crystal, method, log10 of the forward rate coefficient in s⁻¹ at 200 °C, log10 of the forward rate coefficient in s⁻¹ at 300 °C, log10 of the forward rate coefficient in s⁻¹ at 400 °C, log10 of the backward rate constant in site⁻¹ s⁻¹ at 300 °C and unit coverages
the reaction SiHN(CH3)2* → N(CH3)2* + SiH* on Si-terminated CoSi2(111), harmonic transition-state theory on RPBE//rev-vdW-DF2, 10.8, 11.2, 11.5, 10.7